Calculated properties

Crystal & Symmetry & System & Theory & Remark & Result & expt. \\
\hline
NiAsO3 & P-31m & - & r²SCAN+U & - & Wulff-averaged surface energy 0.76 J/m^2; fraction of the Wulff shape covered by the predominant {hkl} family 43 %; equilibrium morphology flatness 1.178; particle elongation (Gibbs–Wulff construction) 1; sphericity of the equilibrium crystal shape 0.88; energy of formation of a 5 nm nanocrystal -1.225 eV per atom & - \\
PbCu₂SiS₄ & P3₂21 & - & DFT (PBEsol) & - & Wulff-averaged surface energy 0.38 J/m^2; fraction of the Wulff shape covered by the predominant {hkl} family 38 %; equilibrium morphology flatness 1; particle elongation (Gibbs–Wulff construction) 1.05; sphericity of the equilibrium crystal shape 0.91; energy of formation of a 5 nm nanocrystal -0.441 eV per atom & - \\
ThAu2Al2 & I4/mmm & - & DFT (r2SCAN) & - & Wulff-averaged surface energy 1.355 J/m^2; fraction of the Wulff shape covered by the predominant {hkl} family 43 %; equilibrium morphology flatness 1.09; particle elongation (Gibbs–Wulff construction) 1; sphericity of the equilibrium crystal shape 0.96; energy of formation of a 5 nm nanocrystal -0.469 eV per atom & - \\
Tb2In3Pb3 & Pmmm & - & r²SCAN+rVV10 & - & Wulff-averaged surface energy 0.74 J/m^2; equilibrium morphology flatness 1.02; particle elongation (Gibbs–Wulff construction) 1; energy of formation of a 5 nm nanocrystal -0.321 eV per atom & - \\
hexagonal hafnium diboride & - & - & DFT (r2SCAN) & - & Wulff-averaged surface energy 3.18 J/m^2; equilibrium morphology flatness 1.02; particle elongation (Gibbs–Wulff construction) 1; sphericity of the equilibrium crystal shape 0.94; energy of formation of a 5 nm nanocrystal -0.819 eV per atom & - \\
MgTa₂Ru₃ & P3̄m1 & - & DFT (r2SCAN) & - & Wulff-averaged surface energy 2.76 J/m^2; equilibrium morphology flatness 1.02; particle elongation (Gibbs–Wulff construction) 1; sphericity of the equilibrium crystal shape 0.97; energy of formation of a 5 nm nanocrystal -0.188 eV per atom & - \\
CuZnGaSe₃ & I4̄2d & - & r²SCAN+rVV10 & - & Wulff-averaged surface energy 0.60 J/m^2; fraction of the Wulff shape covered by the predominant {hkl} family 38 %; equilibrium morphology flatness 1; particle elongation (Gibbs–Wulff construction) 1.1; sphericity of the equilibrium crystal shape 0.92; energy of formation of a 5 nm nanocrystal -0.538 eV per atom & - \\
SrZrGe₂O₇ & P2₁/c & - & DFT (r2SCAN) & with most of the surface rearranged & Wulff-averaged surface energy 1.01 J/m^2; equilibrium morphology flatness 1.2; particle elongation (Gibbs–Wulff construction) 1.155; sphericity of the equilibrium crystal shape 0.89; energy of formation of a 5 nm nanocrystal -2.540 eV per atom & - \\
Ni₂MnTe₃ & P6₃/mmc & - & r²SCAN+rVV10 & with most of the surface rearranged & Wulff-averaged surface energy 0.47 J/m^2; fraction of the Wulff shape covered by the predominant {hkl} family 46 %; equilibrium morphology flatness 2; particle elongation (Gibbs–Wulff construction) 1; sphericity of the equilibrium crystal shape 0.85; energy of formation of a 5 nm nanocrystal -0.178 eV per atom & - \\
Ta₄Mo₃Ir & Im3̄m & - & DFT (r2SCAN) & - & Wulff-averaged surface energy 3.07 J/m^2; equilibrium morphology flatness 1; particle elongation (Gibbs–Wulff construction) 1; sphericity of the equilibrium crystal shape 0.96; energy of formation of a 5 nm nanocrystal 0.013 eV per atom & - \\
Y2GaTe & P63/mmc & - & DFT (PBEsol) & with most of the surface rearranged & Wulff-averaged surface energy 0.53 J/m^2; fraction of the Wulff shape covered by the predominant {hkl} family 53 %; equilibrium morphology flatness 1; particle elongation (Gibbs–Wulff construction) 2.12; sphericity of the equilibrium crystal shape 0.87; energy of formation of a 5 nm nanocrystal -0.780 eV per atom & - \\
schiavinatoite (NbBO₄) & - & - & DFT (PBEsol) & - & Wulff-averaged surface energy 0.98 J/m^2; equilibrium morphology flatness 1.45; particle elongation (Gibbs–Wulff construction) 1; sphericity of the equilibrium crystal shape 0.89; energy of formation of a 5 nm nanocrystal -2.599 eV per atom & - \\
Al₂HfO₅ & Cmcm & face: (0 1 0) & DFT (r2SCAN) & - & Wulff-averaged surface energy 1.17 J/m^2; fraction of the Wulff shape covered by the predominant {hkl} family 64 %; equilibrium morphology flatness 1.16; particle elongation (Gibbs–Wulff construction) 1.07; sphericity of the equilibrium crystal shape 0.85; energy of formation of a 5 nm nanocrystal -3.283 eV per atom & - \\
Ti₃Tc₂Al & P3̄m1 & - & DFT (r2SCAN) & - & Wulff-averaged surface energy 2.56 J/m^2; fraction of the Wulff shape covered by the predominant {hkl} family 23.7 %; equilibrium morphology flatness 1; particle elongation (Gibbs–Wulff construction) 1; sphericity of the equilibrium crystal shape 0.97; energy of formation of a 5 nm nanocrystal -0.302 eV per atom & - \\
MgV₄O₁₀ & P2₁/m & - & DFT (r2SCAN) & - & Wulff-averaged surface energy 0.53 J/m^2; fraction of the Wulff shape covered by the predominant {hkl} family 51 %; energy of formation of a 5 nm nanocrystal -2.546 eV per atom & - \\
Y₂Hf₂N₃ & R3̄m & - & DFT (r2SCAN) & - & Wulff-averaged surface energy 1.239 J/m^2; fraction of the Wulff shape covered by the predominant {hkl} family 46 %; particle elongation (Gibbs–Wulff construction) 1.1; sphericity of the equilibrium crystal shape 0.86; energy of formation of a 5 nm nanocrystal -1.430 eV per atom & - \\
Nb₃Se₄ & P6₃/m & face: (1 0 1) & DFT (r2SCAN) & - & Wulff-averaged surface energy 0.67 J/m^2; fraction of the Wulff shape covered by the predominant {hkl} family 57 %; equilibrium morphology flatness 1; particle elongation (Gibbs–Wulff construction) 1.26; sphericity of the equilibrium crystal shape 0.93; energy of formation of a 5 nm nanocrystal -0.908 eV per atom & - \\
Ca2MnO4 & I41/acd & - & r²SCAN+U & - & Wulff-averaged surface energy 1.078 J/m^2; fraction of the Wulff shape covered by the predominant {hkl} family 40 %; equilibrium morphology flatness 1.22; particle elongation (Gibbs–Wulff construction) 1; sphericity of the equilibrium crystal shape 0.86; energy of formation of a 5 nm nanocrystal -2.676 eV per atom & - \\
Hf4TaN4 & I4/m & - & DFT (r2SCAN) & - & Wulff-averaged surface energy 1.86 J/m^2; fraction of the Wulff shape covered by the predominant {hkl} family 62 %; equilibrium morphology flatness 1.04; particle elongation (Gibbs–Wulff construction) 1; sphericity of the equilibrium crystal shape 0.83; energy of formation of a 5 nm nanocrystal -1.421 eV per atom & - \\
Sc₂Mg₂Zr & I4/mmm & - & DFT (r2SCAN) & - & Wulff-averaged surface energy 1.18 J/m^2; fraction of the Wulff shape covered by the predominant {hkl} family 34.6 %; equilibrium morphology flatness 1.22; particle elongation (Gibbs–Wulff construction) 1; sphericity of the equilibrium crystal shape 0.93; energy of formation of a 5 nm nanocrystal 0.238 eV per atom & - \\
Ti₂VIn & P4/mmm & face: (1 0 2) & r²SCAN+rVV10 & - & Wulff-averaged surface energy 2.04 J/m^2; fraction of the Wulff shape covered by the predominant {hkl} family 29.8 %; equilibrium morphology flatness 1.08; particle elongation (Gibbs–Wulff construction) 1; sphericity of the equilibrium crystal shape 0.95; energy of formation of a 5 nm nanocrystal 0.079 eV per atom & - \\
ScHf₃Si₄ & Pm & - & DFT (r2SCAN) & - & Wulff-averaged surface energy 1.68 J/m^2; equilibrium morphology flatness 1.07; particle elongation (Gibbs–Wulff construction) 1.11; sphericity of the equilibrium crystal shape 0.90; energy of formation of a 5 nm nanocrystal -0.614 eV per atom & - \\
diamond-cubic Ge & Fd-3m & - & DFT (LDA) & - & Wulff-averaged surface energy 1.137 J/m^2; equilibrium morphology flatness 1; particle elongation (Gibbs–Wulff construction) 1; sphericity of the equilibrium crystal shape 0.98; energy of formation of a 5 nm nanocrystal 0.193 eV per atom & surface energy 1.06 J/m² ({111} implied) \\
wurtz-stannite Li₂CdGeS₄ & - & - & r²SCAN+rVV10 & - & Wulff-averaged surface energy 0.495 J/m^2; energy of formation of a 5 nm nanocrystal -0.904 eV per atom & - \\
zirconium monogermanide & Pnma & - & DFT (LDA) & - & Wulff-averaged surface energy 1.659 J/m^2; fraction of the Wulff shape covered by the predominant {hkl} family 40 %; equilibrium morphology flatness 1; particle elongation (Gibbs–Wulff construction) 1.12; sphericity of the equilibrium crystal shape 0.91; energy of formation of a 5 nm nanocrystal -0.669 eV per atom & - \\
MgTi₄N₅ & I4/m & - & DFT (r2SCAN) & - & Wulff-averaged surface energy 1.44 J/m^2; equilibrium morphology flatness 1.01; particle elongation (Gibbs–Wulff construction) 1; sphericity of the equilibrium crystal shape 0.81; energy of formation of a 5 nm nanocrystal -1.683 eV per atom & - \\
Hf4BN3 & R-3m & - & DFT (r2SCAN) & - & Wulff-averaged surface energy 1.63 J/m^2; fraction of the Wulff shape covered by the predominant {hkl} family 93 %; equilibrium morphology flatness 1.02; particle elongation (Gibbs–Wulff construction) 1; sphericity of the equilibrium crystal shape 0.82; energy of formation of a 5 nm nanocrystal -1.410 eV per atom & - \\
Ti₂GaN & P6₃/mmc & - & DFT (r2SCAN) & - & Wulff-averaged surface energy 2.008 J/m^2; fraction of the Wulff shape covered by the predominant {hkl} family 45 %; equilibrium morphology flatness 1; particle elongation (Gibbs–Wulff construction) 1.41; sphericity of the equilibrium crystal shape 0.93; energy of formation of a 5 nm nanocrystal -1.117 eV per atom & - \\
ScMgMo & P4/nmm & - & DFT (LDA) & - & Wulff-averaged surface energy 1.23 J/m^2; fraction of the Wulff shape covered by the predominant {hkl} family 46 %; equilibrium morphology flatness 1.94; particle elongation (Gibbs–Wulff construction) 1; sphericity of the equilibrium crystal shape 0.85; energy of formation of a 5 nm nanocrystal 0.151 eV per atom & - \\
Ta₅Ge₃B & P6₃/mcm & - & r²SCAN+rVV10 & - & Wulff-averaged surface energy 2.39 J/m^2; fraction of the Wulff shape covered by the predominant {hkl} family 36 %; equilibrium morphology flatness 1; particle elongation (Gibbs–Wulff construction) 1.03; sphericity of the equilibrium crystal shape 0.97; energy of formation of a 5 nm nanocrystal -0.245 eV per atom & - \\
CuMnCl₃ & Pnma & - & r²SCAN+U+rVV10 & - & Wulff-averaged surface energy 0.26 J/m^2; fraction of the Wulff shape covered by the predominant {hkl} family 27 %; equilibrium morphology flatness 1.32; particle elongation (Gibbs–Wulff construction) 1.376; energy of formation of a 5 nm nanocrystal -1.115 eV per atom & - \\
Fe6CoSi & R-3m & - & DFT (r2SCAN) & - & Wulff-averaged surface energy 2.50 J/m^2; equilibrium morphology flatness 1.02; particle elongation (Gibbs–Wulff construction) 1; sphericity of the equilibrium crystal shape 0.97; energy of formation of a 5 nm nanocrystal 0.064 eV per atom & - \\